At the r2SCAN meta-GGA level, β-Ga<sub>2</sub>O<sub>3</sub> shows a theoretical direct gap E<sub>g</sub>^dir of 3.05 eV. In experiments on it, the smallest direct gap is 4.9 eV (β, ARPES).
According to r2SCAN+rVV10, Cu1 I1 O2 Sr2 (R-3m) has a theoretical direct gap E<sub>g</sub>^dir of 2.73 eV.